Computed values

With MS-B86bl, we obtain for LuO2 (space group P-1) a DOS within ~0.2 eV of EF of 0.494 states/eV per atom.

Calculations on In2PAs (space group C2/m) with PET-OMAD-S (machine-learned potential) yield a Debye temperature (elastic) of 235.2 K.

Calculations on Pd3Si2 (space group P-3m1) with WC yield a DOS within ~0.2 eV of EF of 0.504 states/eV per atom.

Calculations on NiCo2Ge2 (space group P3m1) with GGA-PBEsol yield an elastic stiffness coefficient c33 of 377.9 GPa, an elastic stiffness coefficient c44 of 58.36 GPa, an intraband plasma frequency ωp (isotropic average) of 4.003 eV, an in-plane Drude plasma frequency of 4.425 eV, a free-carrier plasma energy in the c direction of 2.983 eV and a ⟨ρλ⟩ (orientational average) of 10.49 10⁻¹⁶ Ω m².

Calculations on TiSi3C4 (space group Amm2) ((001) biaxial strain, ε = -2%) with r²SCAN yield a unit-cell edge length a of 3.070 angstrom, a b-axis lattice constant of 6.189 angstrom, a c of 9.068 angstrom, a density of 3.473 g/cm^3, a mean NN distance of 1.888 angstrom and a shortest C–neighbor distance in the first coordination shell of 1.856 angstrom.

With r²SCAN, we obtain for Nb3Pd (space group Pm-3n) a Voigt-Reuss-Hill Poisson ratio ν_VRH of 0.327, a longitudinal wave velocity of the polycrystalline aggregate of 5.692 km/s, a polycrystalline shear wave velocity of 2.883 km/s and a Debye temperature (elastic) of 372.1 K.

With HLE16, we obtain for CsSbF6 (caesium hexafluoroantimonate) (space group Fm-3m) a calculated bandgap energy of 5.94 eV.

Calculations on IrPtCu2 (space group P4mm) with r²SCAN yield a calculated bandgap energy of 0.00 eV.